With DFT-r2SCAN, we obtain for orthorhombic Nb2Ge (No. 62) a rigidity modulus of 101 GPa and a Young's modulus of 256 GPa.
Calculations on orthorhombic Rb2SrBeI4Br2 (No. 36) with DFT-r2SCAN yield a rigidity modulus of 4 GPa and a Young's modulus of 10 GPa.
With r2SCAN+rVV10, we obtain for hexagonal Hf3Ru3As2Te (No. 189) a rigidity modulus of 87 GPa and a Young's modulus of 229 GPa.
With DFT-r2SCAN, we obtain for orthorhombic WIrPt (No. 44) a rigidity modulus of 170 GPa and a Young's modulus of 436 GPa.
With DFT-r2SCAN, we obtain for cubic YFe4P12 (No. 204) a rigidity modulus of 127 GPa and a Young's modulus of 303 GPa.
With DFT-PBEsol, we obtain for hexagonal GaNbN2 (No. 194) a rigidity modulus of 176 GPa and a Young's modulus of 437 GPa.
With DFT-r2SCAN, we obtain for Ni2BeGa (Fm-3m) a rigidity modulus of 41 GPa and a Young's modulus of 115 GPa.
With DFT-r2SCAN, we obtain for Nd2Cd3Zn3Ge3 (P-62m) a rigidity modulus of 50 GPa and a Young's modulus of 124 GPa.
Calculations on orthorhombic MgCd2In2As2Se2S (No. 44) with DFT-r2SCAN yield a rigidity modulus of 21 GPa and a Young's modulus of 56 GPa.
With DFT-r2SCAN, we obtain for YCo3O6 (C2/c) a rigidity modulus of 95 GPa and a Young's modulus of 240 GPa.
Calculations on tetragonal RbB2AsO6 (No. 122) with DFT-r2SCAN yield a rigidity modulus of 53 GPa and a Young's modulus of 130 GPa.
With DFT-r2SCAN, we obtain for tetragonal TlIn3Te4 (No. 97) a rigidity modulus of 13 GPa and a Young's modulus of 33 GPa.
Calculations on α-arsenic monosulfide with r2SCAN+rVV10 yield a rigidity modulus of 9 GPa and a Young's modulus of 22 GPa.
With DFT-r2SCAN, we obtain for hexagonal SrInGaAs2 (No. 186) a rigidity modulus of 36 GPa and a Young's modulus of 89 GPa.
With r2SCAN+U, we obtain for Mo2O3 (Ia-3) a rigidity modulus of 60 GPa and a Young's modulus of 162 GPa.
With DFT-r2SCAN, we obtain for Cu2HgSnSe2S2 (C2) a rigidity modulus of 23 GPa and a Young's modulus of 62 GPa.